With r2SCAN+rVV10, we obtain for 6.25 cat.% Si-doped ZrO2 in the antipolar o-phase (Pbca) with the dopant atoms progressively filling adjoining cation layers perpendicular to the b direction of the ferroelectric cell (Zr30Si2O64 supercell, zero stress) an average Bader charge of Si of 3.28 e, an average Bader charge of Zr of 2.69 e and an average Bader charge of O of -1.36 e.